First-principles data

GeBiSbTe4, nanosheet | HSE06@PBE (remark: doubtful) | E_vac − E_CBM 4.05 eV
Hf2ZrS6, sheet | HSEsol | calculated largest eigenvalue gap in the neighborhood of the Fermi level 2.054 eV | calculated HOMO-LUMO gap 2.054 eV